Calculations on lanthanum dysprosium oxide [Pnma, No. 62] with the Bethe-Salpeter equation for an X-ray absorption spectrum (on r2SCAN's bands) (remark: at one of O's 2 sites) yield a BSE absorption cross-section at the first O K-edge peak of 2.29 Mb.